Within DFT (r2SCAN), rhombohedral ZnCuRhBa (R3m, No. 160) is found to have an a-axis resistivity at 300 K of 16 μΩ cm and a resistivity parallel to c at 300 K of 62 μΩ cm.

Within DFT (r2SCAN), tetragonal WTa8 (I4/mmm, No. 139) is found to have an a-axis resistivity at 300 K of 22 μΩ cm and a resistivity parallel to c at 300 K of 13 μΩ cm.

Within DFT (r2SCAN), CaZn5 (P6/mmm) is found to have an a-axis resistivity at 300 K of 14 μΩ cm and a resistivity parallel to c at 300 K of 9.4 μΩ cm.

SrRu2P2 (I4/mmm) was studied in DFT (r2SCAN), where its a-axis resistivity at 300 K equals 22 μΩ cm and its resistivity parallel to c at 300 K equals 25 μΩ cm.

Within DFT (PBEsol), orthorhombic Gd2B3C2 (Cmmm, No. 65) is found to have an a-axis resistivity at 300 K of 30 μΩ cm, a ρ (I ∥ b) at 300 K of 30 μΩ cm and a resistivity parallel to c at 300 K of 43 μΩ cm.

Within DFT (r2SCAN), orthorhombic Sc5As4S (Immm, No. 71) is found to have an a-axis resistivity at 300 K of 18 μΩ cm, a ρ (I ∥ b) at 300 K of 18 μΩ cm and a resistivity parallel to c at 300 K of 18 μΩ cm.

Within DFT (r2SCAN), rhombohedral CoV3Hf2 (R-3m, No. 166) is found to have an a-axis resistivity at 300 K of 38 μΩ cm and a resistivity parallel to c at 300 K of 29 μΩ cm.

trigonal Al2Co2Ge (P-3m1, No. 164) was studied in DFT (r2SCAN), where its a-axis resistivity at 300 K equals 9.8 μΩ cm and its resistivity parallel to c at 300 K equals 17 μΩ cm.

Within DFT (r2SCAN), HfAl4C4 (P-3m1) is found to have an a-axis resistivity at 300 K of 74 μΩ cm and a resistivity parallel to c at 300 K of 1900 μΩ cm.

Within DFT (PBEsol), YRhB4 (Pbam) is found to have an a-axis resistivity at 300 K of 34 μΩ cm, a ρ (I ∥ b) at 300 K of 32 μΩ cm and a resistivity parallel to c at 300 K of 60 μΩ cm.

cubic Tl3Gd (Pm-3m, No. 221) was studied in DFT (PBEsol), where its a-axis resistivity at 300 K equals 20 μΩ cm, its ρ (I ∥ b) at 300 K equals 19 μΩ cm and its resistivity parallel to c at 300 K equals 19 μΩ cm.

Within DFT (r2SCAN), trigonal Hf2YN3 (P-3m1, No. 164) is found to have an a-axis resistivity at 300 K of 15 μΩ cm and a resistivity parallel to c at 300 K of 15 μΩ cm.